Calculated properties

Mo4ZrO14 (space group P-1, triclinic) | r²SCAN+rVV10 | lowest optical vibration at Γ 36 cm⁻¹ | highest vibration at Γ, with the longitudinal shift 1003 cm⁻¹ | static permittivity across the layers 25.02
KN3H (space group P1, triclinic) | HSE06 | lowest optical vibration at Γ 30 cm⁻¹ | highest vibration at Γ, with the longitudinal shift 3577 cm⁻¹
Mn4Ti3Ge5O20 (space group P-1) | r²SCAN+U | lowest optical vibration at Γ 102 cm⁻¹
ordered Ge0.75Si0.25S2 (space group P21/m, monoclinic) | r²SCAN+rVV10 (remark: relaxed again to a c axis 7% longer than its try's) | lowest optical vibration at Γ 27 cm⁻¹
In4As3P (space group Pmm2) | r²SCAN+rVV10 | lowest optical vibration at Γ 50 cm⁻¹ | highest vibration at Γ, with the longitudinal shift 322 cm⁻¹ | polar coupling factor 1/ε∞ − 1/ε0 0.0160
MnTe2O5 (space group Pbcn) | r²SCAN+U | lowest optical vibration at Γ 30 cm⁻¹
MoWYO6 (space group P312, trigonal) | r2SCAN | lowest optical vibration at Γ 109 cm⁻¹
NbMnYO6 (space group Cm, monoclinic) | r2SCAN | lowest optical vibration at Γ 121 cm⁻¹
VCdO3 (space group P-1, triclinic) | r²SCAN+U | lowest optical vibration at Γ 107 cm⁻¹
Co2NiTe4 (space group Fd-3m, cubic) | r2SCAN | lowest optical vibration at Γ 97 cm⁻¹ | highest vibration at Γ, without the longitudinal shift 245 cm⁻¹
Ba2CuO3 (space group Immm) | r²SCAN+U | lowest optical vibration at Γ 89 cm⁻¹
GaPr4La2Li2 (space group I4/mmm, tetragonal) | PBEsol | lowest optical vibration at Γ 29 cm⁻¹ | highest vibration at Γ, without the longitudinal shift 291 cm⁻¹ | frequency of La in step with its own copies 53 cm⁻¹
Na6Cu3Ti2GeO12 (space group Pc) | r²SCAN+U | lowest optical vibration at Γ 49 cm⁻¹
TiZnCuO4 (space group Imma, orthorhombic) | r2SCAN | lowest optical vibration at Γ -42 cm⁻¹
stibioclaudetite (SbAsO3) | r²SCAN+D4 | lowest optical vibration at Γ 36 cm⁻¹ | highest vibration at Γ, with the longitudinal shift 814 cm⁻¹ | least principal static permittivity 7.12
Ti5Cr4GeO18 (space group P-1, triclinic) | r²SCAN+U | lowest optical vibration at Γ 128 cm⁻¹